| formula | symmetry | system | theory | remark | result |
|---|---|---|---|---|---|
| Rb2K2SeS | Pmn21 | - | mBEEF | - | average volume per atom 35 Å³ per atom |
| SnMg₂GeS₆ | R3, no. 146 | - | DFT-HSE06 | - | average volume per atom 20 Å³ per atom |
| TiNb₂SiC₄ | P3m1, no. 156 | +2.4% uniaxial strain along [11-20] | DFT-r2SCAN | - | softest optical mode frequency at q = 0 (negative if unstable) 91.80 cm⁻¹ |
| intermetallic MgMn₂Au₃ | P4/mmm, no. 123 | - | HISS | not the ground state | softest optical mode frequency at q = 0 (negative if unstable) 61.26 cm⁻¹ |
| RbSrMg4 | F-43m | - | DFT-r2SCAN | - | mass per unit volume 2.221 g/cm³; avg. NN distance rNN 3.460 Å; a 9.315 Å; mean distance d_avg of the 16 nearest atoms from the Rb site 3.907 Å |
| TiCrCN | R3m, no. 160 | at 7.5 GPa | DFT-HSE06 | - | magnetic moment 0.7 μB per atom |
| strontium mercury iodide Sr₂HgI₄ | R-3m, no. 166 | - | r2SCAN+rVV10 | - | mass per unit volume 4.653 g/cm³; avg. NN distance rNN 3.373 Å; a 4.718 Å; c lattice constant 49.06 Å; mean distance d_avg of the 6 nearest atoms from the Sr site 3.278 Å |
| rubidium sodium cadmium phosphide RbNaCd₂P₂ | P4mm, no. 99 | on the lattice of RbNaMg2P2 | r2SCAN+D4 | doubtful | average high-frequency dielectric constant 8.074; isotropically averaged refractive index n(λ → ∞) 2.841 |
| AgNa2BiBr6 | R3 | - | TASK | - | harmonic average of the effective mass of holes over crystal directions 0.922 m0 |
| strontium scandium bismuth oxide Sr₂ScBiO₆ | R-3, no. 148 | on the lattice of Ba2ScBiO6 | MACE-MPA-0+D3(BJ) (machine-learned potential) | - | softest optical mode frequency at q = 0 (negative if unstable) -40.11 cm⁻¹ |
| NbVMo | P3m1 | - | rev-vdW-DF2 | - | average volume per atom 16 Å³ per atom |
| Sc₂AsSe | R-3m, no. 166 | - | DFT-PBEsol | - | E_form -1.6 eV atom⁻¹ |
| chalcopyrite ZnSnAs2 | I-42d | - | DFT-r2SCAN | - | softest optical mode frequency at q = 0 (negative if unstable) 65.96 cm⁻¹ |
| Ag3PO4 | P-3m1 | +1% uniaxial strain along [11-20], other dimensions held | DFT-PBEsol | - | elastic strain energy 0.606 meV per atom; σ_uniaxial (tensile > 0) 1.413 GPa |
| scandium indium aluminum nitride ScInAl₂N₄ | P2/m, no. 10 | - | DFT-r2SCAN | doubtful | electron band mass 0.59 m0 |
| intermetallic Ca₂PdAu | Fm-3m, no. 225 | - | AM05 | - | theoretical energy band gap 0.0 eV |
| intermetallic MoCu₃ | Pmmm, no. 47 | - | r2SCAN+rVV10 | - | ⟨vF⟩ 4.022 10⁵ m/s |
| intermetallic Pt₇Ni₂ | P-31m, no. 162 | +0.8% biaxial strain in the (11-20) plane | DFT-r2SCAN | - | average DOS within approximately ±0.2 eV of the Fermi level 0.876 states/eV per atom; spin polarization near the Fermi level -26.99 %; maximum local spin moment 1.234 μ_B; elastic strain energy 2.157 meV per atom; average in-plane stress (tensile positive) 2.872 GPa |
| NaCuC2 | P4/mmm | +0.5% uniaxial strain along [100] | DFT-PBEsol | doubtful | static dielectric constant κ 7 |
| VF2Cl2 | P2/c | at 3 GPa | LDA+U | - | maximum local spin moment 1.028 μ_B |
| SrTaN2 | R-3m | - | PBEsol+SOC | doubtful: it includes the strain energy of another functional's geometry | E_form -1.2 eV atom⁻¹ |
| intermetallic Hf₂W₃Mn | R-3m, no. 166 | - | AM05 | - | E_form -0.2 eV atom⁻¹ |
| intermetallic Hf₂PdAg | Fm-3m, no. 225 | - | DFT-HSE06 | - | softest optical mode frequency at q = 0 (negative if unstable) 26.66 cm⁻¹ |
| intermetallic MgYSn₂ | P4/mmm, no. 123 | - | DFT-PBEsol | - | softest optical mode frequency at q = 0 (negative if unstable) 85.81 cm⁻¹ |